First-principles data

1. W3Te2Se4 (space group P-6m2), Te_i center, in the growth regime where the defect forms most readily: r2SCAN+rVV10 with HSE06 band edges (remark: further charges may be stable) formation energy at the VBM for charge state 0 1.65 eV, formation energy at the VBM for charge state -2 4.46 eV